Within PBEsol, CoO6Sr3 in No. 12 is found to have an average DOS within approximately ±0.2 eV of the Fermi level of 0.669 states/eV per atom, a spin polarization near the Fermi level of -99.23 % and a maximum spin magnetic moment on a single atom of 1.529 μB.